r2SCAN+D4 run on LaTe5 [Cmcm], (010) slab finished: E_surf = 0.14 J/m2
r2SCAN+rVV10 run on SnV8 [I4/mmm], (101) slab finished: electron work function = 3.76 eV
r2SCAN run on Ca3O7Ti2 [I4/mmm] finished: D_calc = 3.79 g/cm3, decomposition energy (negative if stable) = 47 meV atom⁻¹, cohesive energy of the solid = 6.32 eV atom⁻¹ [experiment: Ca3O7Ti2 (Cmc21): density 3.75 g/cm³ (annealed at 1200 C)]
r2SCAN run on MnZn5Zr6 [P4/mmm], wavelength: 555, thickness: 200 finished: smallest principal value of ħω_p = 0.78 eV, median-to-maximum ratio of the plasma frequencies along the three principal axes = 1, reflectance at 555 nm = 53 %, −Re(ε)/Im(ε) at a wavelength of 555 nm = 0.00, L* value = 78.1, CIELAB red–green component = 0.00
a photodiode's simulation (drift-diffusion, with HSE06's gap and AMSET on r2SCAN's bands) run on Cu2ZnSiTe4 [I-4], wavelength: 630, thickness: 500, diameter: 5, bias: 0, gap: HSE06, bands: semilocal finished: photodiode 3 dB bandwidth = 44.34 GHz, quantum efficiency under 630 nm illumination = 100 %, bandwidth-efficiency product (BEP) = 44.33 GHz, photocurrent density at saturation = 3659.5 A/cm²
r2SCAN run on Li2SiSrTe4 [I-42m] finished: formation enthalpy = -1.01 eV atom⁻¹
PBEsol run on C3Ho2Re2 [C2/m], (001) slab finished: E_surf = 2.04 J/m2
r2SCAN+rVV10 run on SrAg2SnS4 [I222] finished: D_calc = 4.87 g/cm3, decomposition energy (negative if stable) = 2 meV atom⁻¹, cohesive energy of the solid = 3.88 eV atom⁻¹
r2SCAN run on Gd2AsO5 [P-1] finished: volume per atom = 14.9 Å3/atom
a thermal average over PBEsol's bands (fitted to HSE06's) run on Cd4OS3 [P-43m] finished: conduction-band conductivity mass m*σ based on HSE06 band energies = 0.171 m0
r2SCAN0 run on monoclinic Al2O4Sr finished: clamped-ion dielectric permittivity ε(∞) = 2.60, min. optical phonon freq. (Γ point) = 72 cm^-1, highest Γ-point phonon frequency including LO–TO splitting = 964 cm^-1
r2SCAN with independent particles and HSE06's gap, at long wavelengths run on garnet-type Ge3O12Sr3Y2 finished: independent-particle birefringence Δn in the long-wavelength limit = 0.000, long-wavelength refractive index (IPA) = 1.78
r2SCAN run on Ba4Bi3O12Pb [P-1] finished: D_calc = 7.99 g/cm3, decomposition energy (negative if stable) = 8 meV atom⁻¹, cohesive energy of the solid = 4.57 eV atom⁻¹, DOS at the Fermi level = 0.13 per eV per atom
r2SCAN run on Cu2MnTe4Zn [I-42m] finished: maximum local moment m_max = 4.08 Bohr magnetons, net magnetization = 0.17 T, absolute value of the spin polarization at EF = 29 %, min(E_non-FM) − EFM = 28 meV per magnetic atom
r2SCAN, from the Fermi surface run on Rh2WZn [P4/mmm] finished: mean intraband plasma frequency = 6.49 eV
r2SCAN+rVV10, for the best-conducting or the mean polarisation run on In4Li3Y [Im-3m] (remark: above a zero of ε1 at 0.53 eV that is too damped to count) finished: ħω_p of the lowest plasmon (most conductive polarisation or polarisation average) = 12.05 eV
r2SCAN+U run on Ni34Re3O40 [I4/mmm] finished: D_calc = 7.14 g/cm3, decomposition energy (negative if stable) = 70 meV atom⁻¹
r2SCAN+rVV10 run on AsCuGa2Se2 [I-4m2] finished: net magnetization = 0.00 μB/atom
r2SCAN run on Sb4Ta5 [I4/m] finished: incompressibility = 111 GPa
r2SCANh run on AuO6Sm3 [P-1] finished: static dielectric constant ε0 = 16.0
Boltzmann equation in r2SCAN run on c-BP finished: ratio of coherence conductivity κc to total lattice thermal conductivity κL at 300 K (BTE with the r2SCAN functional) = 0.00 %, κL anisotropy (max/min) at 300 K from the r²SCAN phonon BTE = 1.00, 300 K lattice thermal conductivity (LTC) in the lowest-κ direction from r2SCAN Boltzmann transport calculations = 469.91 W/(m K), average relative linewidth ⟨Γ/ω⟩ at 300 K from the r2SCAN phonon Boltzmann equation = 0.10 %, mean phonon thermal conductivity at 300 K calculated with the r2SCAN functional = 469.91 W/(m K) [experiment: thermal conductivity 500 W/(m K) (cubic, 298 K)]
r2SCAN run on Li2Se2 [P63/mmc] finished: formation enthalpy = -1.01 eV atom⁻¹
r2SCAN run on A15 AuZr3 finished: median-to-maximum ratio of the plasma frequencies along the three principal axes = 1, flat-surface solar absorptance = 33 %, visible light transmission (VLT) at 10 nm film thickness = 20 %, −Re(ε)/Im(ε) at a wavelength of 633 nm = 0.64, reflectance at 633 nm = 71 %, difference in %R between polarizations (λ = 633 nm) = 0 points
phonons alone in PBEsol, at 300 K run on WC-type NNb [P-6m2] finished: electron mean free path λ (300 K) = 20.4 nm
HSE06, of the electrons alone, at long wavelengths run on BaGe2O5 [Cmce] finished: optical anisotropy Δn = 0.085, refractive index n = 1.895
r2SCAN run on La2PtSi2 [C2/m] finished: volume per atom = 23.7 Å3/atom
r2SCAN+rVV10 run on Mn2O8V3 [C2/m] finished: shear modulus μ = 55 GPa, Young's modulus E = 148 GPa
r2SCAN run on Ba3ClO2 [P-3m1], (01-13) slab finished: electron work function = 2.38 eV
Boltzmann equation in the hybrid HSE06 run on Cu4TiTe4 [P-43m], temperature: 300 finished: direction-averaged lattice thermal conductivity κ_lat at 300 K from the HSE06 phonon BTE = 3.37 W/(m K), HSE06-BTE phonon thermal conductivity at 300 K, minimised over all directions = 3.37 W/(m K), κL anisotropy (max/min) at 300 K from the HSE06 phonon BTE = 1.00, avg. phonon linewidth/frequency (300 K, BTE, HSE06) = 2.02 %, κC/(κP + κC) at 300 K (phonon BTE, HSE06) = 2.71 %
r2SCAN+U run on Ca2MnO6Sn [P21/c] finished: incompressibility = 178 GPa
r2SCAN run on NiP2Ti [Pnma] finished: net magnetization = 0.00 μB/atom
r2SCAN, from the optical spectrum run on Ta2W5 [R-3m] finished: intraband plasma energy ħω_p = 6.24 eV